HfCu [P4/nmm, No. 129] by GGA-PBEsol → formation enthalpy -0.2 eV/atom
LaRuBN [P4/nmm, No. 129] by MACE-MPA-0 (machine-learned potential) → bulk modulus 119 GPa
ordered Mg₀.₅Zn₀.₅Sc [Fm3̄m, No. 225] by MS-PBEl → formation enthalpy -0.2 eV/atom
SrLaInSn [F4̄3m, No. 216] by PET-OMat-S (machine-learned potential) → shear modulus (VRH average) 8.88 GPa, polycrystalline Young's modulus (Hill) 24.69 GPa, elastic stiffness c11 37.98 GPa, elastic stiffness c12 37.54 GPa, elastic stiffness c44 28.52 GPa, ν_VRH 0.391
Mn4C5 [I4/m] by r²SCAN (remark: without LO-TO splitting) → maximum zone-center phonon frequency (no LO-TO splitting) 634 1/cm
La₄Se₃O₄ [Amm2, No. 38], -0.8% biaxial strain in the (010) plane by r²SCAN → longest O bond length in the first coordination shell 2.434 Å, out-of-plane strain normal to (010) 0.505 %
CsRbAuCl [R3m, No. 160] by r²SCAN → average volume per atom 42 Å³ per atom
ordered In₀.₅Ga₀.₅S [P2₁/m, No. 11], +2.4% biaxial strain in the (010) plane by GGA-PBEsol → lowest ω_opt(Γ) (< 0 if imaginary) 36.32 1/cm